Simulation summary

At the r2SCAN+rVV10 level, orthorhombic ZrICl2 (Cmcm, #63) shows a volume of 31 Å³/atom.
According to r²SCAN, Ta4Pd (Fmmm) has an energy of formation of -0.1 eV/atom.
At the r²SCAN level, tetragonal ZrMn3Ni12 (P4/mmm, #123) shows a net moment of 1.0 μB/atom.
According to r²SCAN, tetragonal LaCo2As2 (I4/mmm, #139) has a shear modulus of 57.3 GPa, a Young's modulus of 144 GPa, a Poisson ratio of 0.26, a density of 7.83 g/cm³, a hydrostatic bulk modulus of 93.6 GPa and a universal anisotropy index of 1.8.
According to r²SCAN, tetragonal LaAu6Al (P4/mmm, #123) has an electrons per atom (filled shells, Al 3p) of 2.4 and a band centre from the Fermi level (filled shells, Al 3p) of -4.27 eV.
At the r2SCAN+U+rVV10 level, cubic Cs2LiFeBr6 (Fm-3m, #225) shows a mean electron mass of 2.40 m_e.
According to r²SCAN, orthorhombic BaZn5 (Cmcm, #63) has a permittivity at 633 nm (ε1) of -0.73 and a permittivity at 633 nm (ε2) of 25.
At the r²SCAN level, monoclinic Ca2LaPaN4 (P2/m, #10) shows a distance to the next valence band of 0.05 eV.
At the r2SCAN+rVV10 level, triclinic CuC2O2N2H10Cl2 (P-1, #2) shows a nearest neighbours (N–H) of 1.03 Å, a nearest neighbours (H–C) of 1.09 Å, a nearest neighbours (N–O) of 1.42 Å, a nearest neighbours (N–Cu) of 1.99 Å and a nearest neighbours (Cu–Cl) of 2.32 Å.
According to r2SCAN+rVV10, orthorhombic K3Na2SnP3 (Cmce, #64) has a hole mass (along a) of 1.5 m_e, a hole mass (along b) of 2.8 m_e and a hole mass (along c) of 3.7 m_e.
According to r²SCAN, tetragonal BaCu9Si4 (I4/mcm, #140) has a mean Bader basin volume (Ba) of 22.4 Å³, a mean Bader basin volume (Cu) of 12.3 Å³ and a mean Bader basin volume (Si) of 15.0 Å³.
According to HSE06, monoclinic Li3PaV2S6 (C2/m, #12) has a computed least direct gap of 2.48 eV and a computed band gap with spin-orbit coupling of 2.27 eV.
According to r²SCAN, orthorhombic SrZn3Al2 (Cmcm, #63) has an interband ε2 (3 eV) of 14 and an interband ε2 (5 eV) of 3.8.
At the r²SCAN level, rhombohedral Ca2BiHfO6 (R3, #146) shows an electrons per atom (filled shells, Bi 6s) of 1.5, a band centre from the valence band top (filled shells, Bi 6s) of -8.83 eV, an electrons per atom (filled shells, Bi 6p) of 1.3, a band centre from the valence band top (filled shells, Bi 6p) of -4.82 eV, an electrons per atom (filled shells, Hf 5d) of 1.8 and a band centre from the valence band top (filled shells, Hf 5d) of -3.87 eV.
At the r2SCAN+rVV10 level, CaLa2Bi9 (P4/mmm) shows a reflectance (450 nm) of 65 %, a reflectance (550 nm) of 69 %, a reflectance (633 nm) of 73 % and a reflectance (650 nm) of 73 %.
According to r²SCAN, Chevrel-phase Mo3Se4 has a mean Bader charge (Mo) of 0.88 e and a mean Bader charge (Se) of -0.66 e.